Formula & Space group & System & Method & Remark & Result \\
\hline
C$_7$H$_5$BrO$_2$ & No. 4 & - & r²SCAN+rVV10 & - & hole effective mass m$_h$* harmonically averaged over directions 2.292 m0 \\
KH$_2$PO$_3$S & No. 8 & biaxially strained by +3% in the (001) plane & vdW-DF & doubtful & hole effective mass m$_h$* harmonically averaged over directions 7.944 m0 \\
Sr3Bi2Se6 & R-3m & - & BEEF-vdW & - & hole effective mass m$_h$* harmonically averaged over directions 0.682 m0 \\
CrFCl2 & Immm & +2% biaxial strain in the (001) plane & SCAN & - & hole effective mass m$_h$* harmonically averaged over directions 1.946 m0; maximum spin magnetic moment on a single atom 2.888 μ_B \\